Formula & Case & Functional & Remark & Zn 2p XPS binding energy shift vs. the mean over Zn atoms in the defect-free film [eV] \\
\hline
underdense amorphous InGaZnO$_{4}$ of density 5.24 g/cm³ & Zn atom (neighbours O at 1.91, 2.00 and 2.14 Å; H at 1.81 Å; nearest metal Ga at 2.83 Å; 1.81 Å from the defect) at an O vacancy holding one H (charge +1; as H on metal; the missing O was bonded to 1 In, 1 Ga and 1 Zn; nearest metals Zn at 1.9 Å, In at 2.2 Å, Zn at 2.7 Å, Ga at 2.9 Å and In at 3.2 Å) & HSE06 ΔSCF on r2SCAN geometries & not checked against measurements; a learned potential made the glass; without the cell's charged background, about 0.2 eV higher per unit of positive charge & 0.90 \\